compound, case, theory, remark, "adsorption energy with surface reaction, referenced to the gas-phase molecule (exothermic negative) [eV]"
adsorbed Si2Cl6 on amorphous HfO2 at an OH coverage of 6.7 groups per nm², "coverage 0.84 per nm², reacted: split into Si2Cl5 (on O) and Cl (unbound), 1 Si-Cl bond opened", rev-vdW-DF2//r2SCAN+rVV10, "not checked against measurements; one small patch, and a learned potential made the glass; other products may be lower", -1.93
SiMe2Cl2 adsorbed on bare W(110), "coverage 0.88 per nm², reacted: split into SiC2H6 (on W) and 2 × Cl (on W), 2 Si-Cl bonds opened", r2SCAN+rVV10, this method missed its lab check; other products may be lower, -3.28
"adsorbed SnF4 on hydroxylated alpha-Al2O3(0001), 15.3 bridging OH/nm²", "coverage 0.73 per nm², reacted: split into SnOHF3 (with OH from the surface, on O) and F (on Al), 1 Sn-F bond opened", RPBE-D3//r2SCAN+rVV10, not checked against measurements; other products may be lower, -1.98
"Ga(NMe2)3 adsorbed on hydroxylated β-Ga2O3(010), with 5.8 terminal OH and 5.8 bridging OH per nm²", "coverage 0.73 per nm², reacted: GaC6H19N3 (with H from the surface, on Ga and O)", ωB97M-V//r2SCAN+rVV10, "not checked against measurements; counts from the monomer, though the vapour can be largely dimers; other products may be lower", -2.61